Crystal; Case; Theory; Remark; Result
slab model of the orthorhombic Pca21 Hf₀.₅Zr₀.₅O₂ (101) surface (free-standing, 8 cation layers); c as the polar axis, Hf and Zr alternating plane by plane, 1 O removed from each face of the 37 Å² slab cell with 2 Cl added for each one; r2SCAN+rVV10; "not checked against measurements; it may have no barrier to the lower form; only metastable"; "mean bond length in cation layer 1 (counted from the polarization's positive face) 2.157 Å; mean bond length in cation layer 2 (counted from the polarization's positive face) 2.099 Å; mean bond length in cation layer 3 (counted from the polarization's positive face) 2.136 Å; mean bond length in cation layer 4 (counted from the polarization's positive face) 2.121 Å; mean bond length in cation layer 5 (counted from the polarization's positive face) 2.122 Å; mean bond length in cation layer 6 (counted from the polarization's positive face) 2.130 Å"
free-standing (100) slab of cubic (Fm-3m) HfO₂ with 6 cation layers; with 1 adsorbed H₂O per face in a 25 Å² surface unit cell; r2SCAN+rVV10; "not checked against measurements; the film left that phase as it relaxed, and what it became depends on the search"; "mean bond length in cation layer 1 (counted from the surface, mean of both faces) 2.102 Å; mean bond length in cation layer 2 (counted from the surface, mean of both faces) 2.127 Å; mean bond length in cation layer 3 (counted from the surface, mean of both faces) 2.131 Å"
(100) slab in vacuum with 8 cation layers cleaved from bulk rock-salt MgO (space group Fm-3m); 2×2 slab model with a 35 Å² cross section, 4 HF added to each of its two faces; r2SCAN+rVV10; not checked against measurements; "mean bond length in cation layer 1 (counted from the surface, mean of both faces) 2.009 Å; mean bond length in cation layer 2 (counted from the surface, mean of both faces) 2.096 Å; mean bond length in cation layer 3 (counted from the surface, mean of both faces) 2.095 Å; mean bond length in cation layer 4 (counted from the surface, mean of both faces) 2.094 Å"